formula & system & functional & remark & result \\
\hline
the reaction CF3* → CF2* + F* on Mo(110) & - & RPBE//rev-vdW-DF2 & not checked against measurements & reaction energy relative to isolated adsorbed species, without coadsorbate interactions -0.84 eV \\
reaction Hhfac* → hfac* + H* on Ru(0001) & Hhfac: hexafluoroacetylacetone (enol), hfac: hexafluoroacetylacetonate & optB88-vdW//rev-vdW-DF2 & not checked against measurements & reaction energy relative to isolated adsorbed species, without coadsorbate interactions -0.43 eV \\
W (110), bare & reaction MeSH → CH3S* + H* (by C-H scission; MeSH = methanethiol), 1.13 nm² cell & RPBE//r²SCAN+rVV10 & not checked against measurements & reaction energy from the separated reactants to the adsorbed products -1.05 eV \\
the reaction CH3C(O)CC(CH3)O* → CH3C(C)O* + CH3CO* on Ir(111) & - & rev-vdW-DF2 & not checked against measurements & reaction energy relative to isolated adsorbed species, without coadsorbate interactions -0.19 eV \\
dissociation of adsorbed Ti(NH$_2$)Br$_3$ into adsorbed Ti(NH)Br$_3$ and H on the N/Ti-terminated TiN(100) surface & - & r²SCAN+rVV10//rev-vdW-DF2 & this method puts whole depositions too far uphill & reaction energy relative to isolated adsorbed species, without coadsorbate interactions 0.67 eV \\